DFT results

Sb4Se3 (R-3m) | r2SCAN+rVV10 | density: 6.04 g cm⁻³ | energy above the lowest-energy combination of other phases: 21 meV atom⁻¹ | energy of cohesion: 2.94 eV atom⁻¹ | DOS(EF): 0.02 per eV per atom
BaGeTeO6 (P-6c2), gap: HSE06, wavelength: 589, thickness: 500 | r2SCAN with spin-orbit coupling, by independent particles and with the shift to HSE06's gap | difference in optical absorption threshold between polarizations including spin-orbit interaction: 0.03 eV | optical absorption coefficient at 589 nm including spin-orbit coupling: 0 per μm | solar cell efficiency limit η_max at 500 nm absorber thickness including spin-orbit interaction: 0.0 % | high-frequency dielectric constant in the independent-particle approximation with spin-orbit coupling: 3.21 | Abbe number including spin–orbit coupling: 48.7